DFT results

WIr4 (space group I4/m) was studied in r²SCAN-L, where its mean density of states in a window of roughly ±0.2 eV centred on EF equals 0.850 states/eV per atom.